{"compound": "beta-gallium oxide", "system": "Zr(Ga) defect, q = +1 defect at the Ga(oct) position", "method": "r²SCAN", "distance from Zr to O (the 2 nearest O) [Å]": 2.02, "stretching force constant between Zr and O (the 2 nearest O) [eV/Å²]": 11.5, "distance from Zr to O (the 3rd nearest O) [Å]": 2.04, "stretching force constant between Zr and O (the 3rd nearest O) [eV/Å²]": 9.9, "distance from Zr to O (the 4th nearest O) [Å]": 2.13, "stretching force constant between Zr and O (the 4th nearest O) [eV/Å²]": 5.7}